compound	space group	system	functional	remark	result
bare W(110) surface	-	reaction MoO2Cl2 → MoO2Cl2* (between the inhibitors) at a full inhibitor layer of acetylacetone (enol) (bound by Hacac → C5H7O2* + ½ H2; 2.7 per nm²), 1.48 nm² periodic slab, gas held at 10 Pa	transition-state theory on r2SCAN+rVV10	not checked against measurements; from a constrained structure, not a true saddle; the top may be a constrained point on the way into the layer; with estimated vibrations	log10(r_net / s⁻¹) per site at 250 °C, competing reactions neglected 0.7; log10(r_net / s⁻¹) per site at 400 °C, competing reactions neglected 0.4; log10(r_net / s⁻¹) per site at 550 °C, competing reactions neglected 0.3
gas-phase reaction e + PH₂I → PH₂ + I⁺ + 2e	-	-	B2GP-PLYP-D3(BJ)//ωB97X-D3(BJ)	not checked against measurements	0 K thermochemical limit for the reaction 12.34 eV
bare Ru(0001) surface	-	reaction CoCp(CO)2 → Co(C5H5)(CO)* + CO* (CoCp(CO)2 = dicarbonyl(cyclopentadienyl)cobalt) at a full inhibitor layer of butanethiol (bound by BuSH → C4H9S* + ½ H2; 5.7 per nm²), lateral cell area: 1.57 nm²	rev-vdW-DF2//r2SCAN+rVV10	not checked against measurements; a spectator ligand has slipped on or left its metal; the inhibitors move aside, over an unknown barrier	ΔE, separated reactants → adsorbed products 2.14 eV
step Ni(CH₃CH(CH₃)NCHCHNC(CH₃)CH₃)* → Ni* + CH₃CH(CH₃)NCHCHNC(CH₃)CH₃* on the Al/Ni-terminated NiAl(110) surface	-	-	harmonic transition-state theory on r2SCAN+rVV10//rev-vdW-DF2	the same calculation in rev-vdW-DF2 missed its lab check on barriers; an earlier saddle may be higher; the saddle is mainly another motion than the bond's breaking	log10 of the rate constant of the forward reaction in s⁻¹ at 200 °C 6.2; log10 of the rate constant of the forward reaction in s⁻¹ at 300 °C 7.1; log10 of the rate constant of the forward reaction in s⁻¹ at 400 °C 7.8; log10 of the reverse reaction rate per site in s⁻¹ at unit coverages and 300 °C 9.8
Co interstitial inside the layer of free-standing monolayer 2H-MoSe₂	-	-	r2SCAN+rVV10	the same atoms are lower as another defect; not checked against measurements	binding energy of the free neutral atom to the sheet (positive if bound) 1.73 eV
ALD surface step NH₃* + F* → NH₂* + HF* on Mo(321) with 7.2 nm⁻² of preadsorbed F	-	simulation cell of 1.11 nm² in the surface plane	rev-vdW-DF2	not checked against measurements; an adsorbed state may be short-lived	reaction energy relative to isolated adsorbed species, without coadsorbate interactions 0.98 eV
reaction Cu(Cp)* → Cu* + (Cp)* on Al-terminated θ-CuAl2(001)	-	-	rev-vdW-DF2	this method puts whole depositions too far uphill; the surface itself rearranges	reaction energy relative to isolated adsorbed species, without coadsorbate interactions 0.07 eV
elemental tantalum	Im-3m	unsupported Ø 1.09 nm nanowire with [110] axial orientation, made, 24-atom repeat unit	DFT-r2SCAN	magnetic here, unlike the bulk, perhaps spuriously; functionals differ widely on its moments	N(E_F) 0.914 states/(eV atom)
non-crystalline SiO₂ with 4.1 surface OH groups per square nanometer	-	Mo(CO)6 adsorbed on a full inhibitor layer of butyltrihydroxysilane (bound by Si(nBu)(OH)3 + H* → SiC4H11O2* + H2O; 2.8 per nm²), less one molecule per cell,, lateral cell area: 1.45 nm²	transition-state theory on optB88-vdW//r2SCAN+rVV10	not checked against measurements; one patch of a glass that a learned potential made; the slab has a lower form; with estimated vibrations	molecular desorption activation energy from the local Arrhenius slope at 250 °C 0.93 eV; log10 of the molecular desorption rate constant in s⁻¹ at 150 °C 5.3; log10 of the molecular desorption rate constant in s⁻¹ at 250 °C 7.4; log10 of the molecular desorption rate constant in s⁻¹ at 350 °C 8.9
clean TiN(100) versus amorphous SiO₂ with a surface OH density of 4.1 per nm²	-	initial uptake of bis(ethylbenzene)molybdenum after the inhibitor aniline (100 Pa; a layer with a one-molecule gap in each cell wherever it stays), 10 Pa precursor partial pressure	transition-state theory on rev-vdW-DF2//r2SCAN+rVV10 (no better than guessing on published processes)	this method missed its lab check on sticking probabilities; first steps on ideal surfaces, not a film's selectivity; one patch of a glass that a learned potential made; the limits are for a further step that takes 1 s or no time; the slab has a lower form; this approach missed its lab check on selectivity; uptake on SiO2 is rough; uptake on TiN(100) is rough	lower limit of log10 of the uptake rate on TiN(100) over that on SiO₂ at 150 °C -10.5; lower limit of log10 of the uptake rate on TiN(100) over that on SiO₂ at 250 °C -8.5; lower limit of log10 of the uptake rate on TiN(100) over that on SiO₂ at 350 °C -6.8; upper limit of lg(R_TiN(100)/R_SiO₂) at T = 150 °C -8.2; upper limit of lg(R_TiN(100)/R_SiO₂) at T = 250 °C -4.0; upper limit of lg(R_TiN(100)/R_SiO₂) at T = 350 °C -0.7
amorphous In-Ga-Zn oxide (In:Ga:Zn = 2:1:1)	-	Ga atom (bonded to 4 O; 3.88 Å from the defect) at an O vacancy (charge +2; the missing O was bonded to 2 In and 1 Ga; nearest metals In at 2.2 Å, Ga at 2.9 Å, Zn at 3.2 Å, In at 3.4 Å and Ga at 3.8 Å)	LAK on r2SCAN geometries	such values missed their lab check; a learned potential made the glass	⁷¹Ga quadrupole coupling constant (C_Q) 25.3 MHz
substrate-free ultrathin film of anatase-type TiO₂ (parent space group I41/amd, (001) orientation, 10 cation layers)	-	clean surface	r2SCAN+rVV10	not checked against measurements	mean d(M–O_2c) at the surface 1.97 Å; mean net Bader charge of surface O coordinated to 2 metal atoms -1.10 e; mean d(M–O_3c) at the surface 1.94 Å; mean net Bader charge of surface O coordinated to 3 metal atoms -1.19 e
monoclinic zirconium oxide	-	lead-on-zirconium substitution, charge 0, atom: O with 1 Pb at 2.17 Å and 3 Zr at 2.18 to 2.27 Å, 2.2 Å from the defect	HSE06 ΔSCF on r2SCAN geometries	such values missed their lab check	O 1s core-level shift relative to the same site in the perfect crystal 0.06 eV; O 1s core-level binding energy shift relative to the average over O sites in the perfect crystal 0.31 eV
GaAl7N8	Cm	interstitial Cr, an ordered alloy, in the growth that favours it most, with chemical potentials relative to the elements of -0.46 eV for Cr	r2SCAN with HSE06 band edges	a lower state may be missing; an unsure finite-size correction; not checked against measurements	defect formation energy at the valence band maximum (q = +4) -0.15 eV; defect formation energy at the valence band maximum (q = +3) -0.57 eV; defect formation energy at the valence band maximum (q = +2) 1.37 eV; energy of defect formation with the Fermi level at the gap centre 6.60 eV
amorphous InGaZnO4 (cooled at 270 K/ps)	-	O atom (neighbours Ga at 1.86 Å (which has 5 O), Ga at 1.87 Å (3 O), Zn at 1.95 Å (5 O); 3.23 Å from the defect) at an O vacancy (charge 0; the missing O was bonded to 1 In, 2 Ga and 1 Zn; nearest metals Ga at 1.5 Å, Zn at 1.7 Å, Ga at 2.4 Å, In at 2.5 Å and In at 3.5 Å), 1 eV broadening, energy scale calibrated to ZnO's measured peak	LAK with a full core hole on r2SCAN geometries	not checked against measurements; a learned potential made the glass	O K-edge absorption intensity at the top of peak 1 of 3 (as a cross section) 1.19 Mb; O K-edge XAS intensity at the top of peak 2 of 3 (as a cross section) 0.54 Mb; photoabsorption cross-section σ at the 3rd of 3 O K-edge peaks 0.50 Mb
V_O with added F near the a-HfO₂/a-InGaZnO₄ interface	-	depth in a-InGaZnO₄ = 1.0 Å, relative to interface 1	DFT-HSE06	one site in one model; one charge is only metastable; the glass itself may hold the carrier; includes a wider rearrangement of the stack; this method missed its lab check	E(0/-1) − E_V, with E_V of amorphous InGaZnO₄ 2.69 eV
gaseous SnClI	-	name: chloroiodotin	ωB97M-V//ωB97X-D3(BJ)	-	ΔE_relax (cation, neutral geometry → cation geometry) -0.26 eV; anion relaxation energy (E_relaxed − E_neutral geometry) -0.25 eV
insertion channel of the gas-phase SiH₂ + WBr₅ reaction leading to W(SiH₂Br)Br₄	-	-	PBE0-D3(BJ)//ωB97X-D3(BJ)	the same calculation in ωB97M-V missed its lab check on transition metals' reaction enthalpies; strong spin-orbit coupling is left out; the bond is only partly broken in the product	reaction enthalpy ΔH_r (298 K) -275.5 kJ/mol
In-Ga-O in the amorphous phase (In:Ga at. ratio 3:1)	-	O atom (bonded to 4 In; 2.64 Å from the defect) at an O vacancy holding two H (charge +2; as one H on metal and a hydroxyl; the missing O was bonded to 3 In; nearest metals In at 1.8 Å, In at 2.2 Å, In at 2.3 Å, In at 3.7 Å and In at 3.7 Å)	DFT-r2SCAN	such values missed their lab check; a learned potential made the glass	¹⁷O quadrupolar coupling constant C_Q 2.27 MHz; electric-field-gradient (EFG) asymmetry η 0.86
clean α-Al₂O₃(0001) surface	-	surface Al atom (bonded to 3 O, and to O of the adsorbate; 0.2 Å above the adsorbate-free surface's top heavy atom) beside intact adsorbed N2O, at a coverage of 0.73/nm²	r2SCAN ΔSCF on r2SCAN+rVV10 geometries	its calibration, in a metal, may not carry over	Al 2p3/2 BE (vs. E_vac of the adsorbate-free surface, one-point calibration to experiment) 78.96 eV
amorphous In-Ga-Zn oxide (In:Ga:Zn = 5:1:3)	-	O atom (bonded to 4 Zn; 3.67 Å from the defect) at interstitial H (charge -1; as a hydroxyl; nearest metals Zn at 2.4 Å, Zn at 2.5 Å, In at 2.5 Å, In at 2.9 Å and In at 3.3 Å)	DFT-r2SCAN	such values missed their lab check; a learned potential made the glass; it may ionize in a larger cell; metals trap two of the electrons, and in HSE06 such forms are almost never as stable as charge +1; includes a lasting rearrangement of the glass	¹⁷O quadrupolar coupling constant C_Q 1.79 MHz; electric-field-gradient (EFG) asymmetry η 0.79
gas-phase dissociation SnCl3(NEt2)⁺ → SnCl3 + NEt2⁺ (rearranged)	-	-	ωB97M-V//ωB97X-D3(BJ)	not checked against measurements; the ion is at best metastable	dissociation energy at 0 K -0.50 eV
exchange reaction TiF₄(g) + Zn(C₂H₅)₂(g) → Ti(C₂H₅)F₃(g) + Zn(C₂H₅)F(g)	-	-	r2SCAN-D4//ωB97X-D3(BJ)	not checked against measurements; the saddle lies below the separated products	298 K activation enthalpy for the singlet channel measured from the separated-reactant asymptote 7.8 kJ/mol
dissociation of adsorbed Mo(NH₃)Cl₃ into adsorbed Mo(NH₃)Cl₂ and Cl on Mo/N-terminated β-Mo₂N(001)	-	-	harmonic transition-state theory on r2SCAN+rVV10//rev-vdW-DF2	the same calculation in rev-vdW-DF2 missed its lab check on barriers	log10 of the rate constant of the forward reaction in s⁻¹ at 200 °C 12.4; log10 of the rate constant of the forward reaction in s⁻¹ at 300 °C 12.4; log10 of the rate constant of the forward reaction in s⁻¹ at 400 °C 12.4; log10 of the reverse reaction rate per site in s⁻¹ at unit coverages and 300 °C 10.1
bare Co(0001) surface	-	reaction Hf(NMe2)4 → C8H23HfN4* + H* (by C-H scission; Hf(NMe2)4 = tetrakis(dimethylamido)hafnium) at a full inhibitor layer of bis(dimethylamino)dimethylsilane (bound by SiMe2(NMe2)2 → SiC6H17N2* + ½ H2; 0.7 per nm²), lateral cell area: 1.47 nm²	r2SCAN+rVV10	-	q_Bader of the reacting Co atom at the transition state 0.07 e; q_Bader of the reacting C atom at the transition state 0.42 e; q_Bader of the reacting H atom at the transition state -0.26 e
dissociation of adsorbed N₂H₄ into adsorbed NH₂NH and H on F-precovered Ir(111) (7.8 F atoms per nm²)	-	simulation cell of 1.03 nm² in the surface plane	harmonic transition-state theory on r2SCAN+rVV10//rev-vdW-DF2	the same calculation in rev-vdW-DF2 missed its lab check on clean surfaces' barriers; the barrier may be too high, as the path starts above the reactants' lowest state; any barrier to entering the layer is left out	decadic logarithm of the reactive sticking coefficient at 300 °C in the absence of blocking by the layer 0.0
RhO(cod) adsorbed on Rh(211)	-	cod: 1,5-cyclooctadiene	RPBE//rev-vdW-DF2	the same calculation in rev-vdW-DF2 missed its lab check	formation energy relative to Rh(s), CH₄(g), H₂O(g) and H₂(g) 9.37 eV
monoclinic hafnium dioxide	P2₁/c	tantalum interstitial defect, overall spin moment 1 μB when the defect charge is +4, 0 μB when it is +3	HISS	the spin is unsure; an unsure charge correction; such values missed their lab check	emission FWHM at 0 K for electron capture in charge state +4 0.49 eV
amorphous In-Ga-Zn oxide (In:Ga:Zn = 5:1:6)	-	O atom (bonded to 4 Zn; 3.90 Å from the defect) at an O vacancy (charge 0; the missing O was bonded to 1 In, 1 Ga and 2 Zn; nearest metals Ga at 1.5 Å, In at 2.0 Å, Zn at 2.1 Å, Zn at 2.8 Å and Zn at 2.9 Å)	HSE06 on r2SCAN geometries	such values missed their lab check; a learned potential made the glass	¹⁷O quadrupolar coupling constant C_Q 2.14 MHz
vitreous Si₂N₂O	-	one Kr atom, lowest-energy solute site in one amorphous cell, centred 2.68 Å from the nearest atom of the solute-free host, minimum solute–host separation r(Kr–N) = 2.81 Å	r2SCAN+rVV10	not checked against measurements; a learned potential made the glass; bonds of the glass change; counted from a lower form of the glass	gas insertion energy E_ins (w.r.t. the free gas, negative for binding) 0.60 eV; ZPE correction to the solution energy 0.02 eV
gas-phase protolysis RuCp2 + HCl → RuCpCl + CpH	-	-	ωB97X-D3(BJ)	-	length of the newly formed Ru–Cl bond in the first product 2.25 Å; BO_Mayer(Ru–Cl) of the new bond in product 1 0.89; Ru Hirshfeld charge (first product) 0.32 e; length of the newly formed H–C bond in the second product 1.11 Å; second-product Mayer bond order for the newly created H–C bond 0.92
gaseous SiH2(PMe3)	-	name: dihydrido(trimethylphosphine)silicon	B2GP-PLYP-D3(BJ)//ωB97X-D3(BJ)	not checked against measurements; the ion is at best metastable	vertical detachment energy of the anion (weakly bound fragments) 1.24 eV